## [Zn(C$_{4}$H$_{4}$NO$_{2}$)(H$_{2}$O)$_{5}$]⁺ dissolved in water, octahedral, singlet, ligand bound by 1 amide N; ligand, in any protonation state: succinimidate
ωB97M-V/SMD//B3LYP-D4 with no outer waters results
Wiberg bond order from Zn to the ligand's amide N: 0.18
lowest Zn–OH2 Wiberg bond index: 0.09
maximum zinc–water bond order (Wiberg): 0.11